Computed values

| formula | symmetry | case | method | remark | largest spin moment on one atom [μB] |
|---|---|---|---|---|---|
| perovskite NaCoF₃ | - | (001)-oriented surface, slab thickness = 10.7 Å | HISS | not the ground state | 2.758 |
| Hf2WIrO8 | Cmmm | - | vdW-DF-cx | doubtful | 0.139 |
| SrMoNiP₂ | I-4m2 | (100)-oriented surface, slab thickness = 3.9 Å | r²SCAN | doubtful: differences from other cells or methods may come from unequal k-meshes, smearings or other settings | 1.358 |
| Cs₂Ni₃S₄ | Fmmm | (110)-oriented surface, slab thickness = 10.1 Å | HISS | - | 0.826 |